DFT results

Within DFT-PBEsol, Sr4CaCdP2Bi2 in P4/mmm, no. 123 is found to have a volume of 33.4 Å^3/atom.